Calculated properties

non-crystalline Al2O3 with 7.2 surface OH groups per square nanometer, trimethylindium adsorbed on a full inhibitor layer of aniline (bound by aniline + OH* → C6H6N* + H2O; 4.5 per nm²), in-plane cell area 1.11 nm² by HSE06-D3(BJ)//r²SCAN+rVV10 (remark: not checked against measurements; one patch of a glass that a learned potential made; the slab has a lower form) => E_ads of the molecule (negative = bound) -0.53 eV
W(110) (clean surface), reaction Mo(cht)(CO)3 → C10H7MoO3* + H* (by C-H scission; Mo(cht)(CO)3 = tricarbonyl(cycloheptatriene)molybdenum) at a full inhibitor layer of aniline (bound by aniline → C6H6N* + ½ H2; 2.7 per nm²), 1.48 nm² slab cell, gas phase at 10 Pa by transition-state theory on r²SCAN+rVV10 (remark: not checked against measurements; assumes that the H is carried off; from a constrained structure, not a true saddle; with estimated vibrations) => lg(r_net / s⁻¹) per site, competing pathways excluded, T = 150 °C -8.0, lg(r_net / s⁻¹) per site, competing pathways excluded, T = 250 °C -7.4, lg(r_net / s⁻¹) per site, competing pathways excluded, T = 350 °C -6.9